{"compound": "rutile titanium dioxide", "system": "point defect Pt_Ti, net spin 2 μB at charge +2 and 1 μB at charge +1", "method": "DD-r2SCAN", "remark": "the spin is unsure; depends on the cell's size; the host also self-traps holes; such barriers missed their lab check, and real ones can be far lower", "classical capture barrier from the configuration-coordinate curves (hole capture at charge +1) [eV]": 0.00, "Marcus capture barrier (hole capture at charge +1) [eV]": 0.01}
{"compound": "monoclinic HfO2", "space_group": "P21/c", "system": "Ca on Hf's site next to interstitial F, net spin 0 μB at charge -1 and 1 μB at charge -2", "method": "DD-r2SCAN", "remark": "the same atoms are lower as another defect; a lower electronic state was found; it has rearranged away from the named sites; one charge is never the lowest (negative U); from an extrapolated curve; such barriers missed their lab check, and real ones can be far lower", "classical capture barrier from the configuration-coordinate curves (electron capture at charge -1) [eV]": 0.04, "Marcus capture barrier (electron capture at charge -1) [eV]": 0.00}